Computed values

Formula	System	Method	Remark	ΔE$_B$(In 1s, initial state) with respect to the pristine-film In average [eV]	In 1s binding energy shift without final-state effects, relative to the same atom in the absence of the defect [eV]
amorphous InGaZnO4 of low density (4.75 g/cm³)	In atom (bonded to 5 O and 1 H; to 5 O without the defect; 2.04 Å from the defect) at an O vacancy holding one H (charge +1; as H on metal; the missing O was bonded to 2 In, 1 Ga and 1 Zn; nearest metals Ga at 2.0 Å, In at 2.0 Å, In at 2.5 Å, Zn at 2.8 Å and Zn at 3.5 Å)	r²SCAN	not checked against measurements; a learned potential made the glass; without the cell's charged background, about 0.2 eV higher per unit of positive charge; with the core hole its sign may differ	0.89	0.48